DFT results

- InGa3N4 in Pm-3m, #221: LDA (remark: doubtful: it includes the strain energy of another functional's geometry) mixing energy relative to GaN and InN in the Fm-3m structure 108.0 meV atom⁻¹